DFT results

* amorphous indium silicon oxide (In:Si = 14:1 in atomic ratio) with interstitial hydrogen, charge state q = -1, hydroxyl with r(O–In) = 2.26, 2.28, 2.44 Å and r(H···O) = 1.7 Å to the next O: r²SCAN (remark: a learned potential made the glass; this method's wavenumbers just missed their lab check) calculated harmonic O-H stretch frequency 3030 cm^-1, r(O–H) 0.998 Å, Bader charge of H 0.60 e
* amorphous indium hafnium oxide (In:Hf = 5:1 in atomic ratio) with interstitial hydrogen, charge state q = +1, hydroxyl with r(O–In) = 2.14, 2.18, 2.59 Å and r(H···O) = 1.44 Å to the next O: r²SCAN (remark: a learned potential made the glass; this method's wavenumbers just missed their lab check) calculated harmonic O-H stretch frequency 2414 cm^-1, r(O–H) 1.031 Å, Bader charge of H 0.62 e